Calculated properties

Ir1 Li1 O6 Sr2 [P1] / r2SCAN (remark: the magnetic order is undecided) / maximum local magnetic moment: 0.74 μ_B / net magnetization: 0.16 T / FM stabilisation energy against the most favourable competing order: 1 meV per magnetic atom
N6 W1 Zr3 [Ia-3], (110) surface plane / r2SCAN / surface energy per unit area: 1.46 J m-2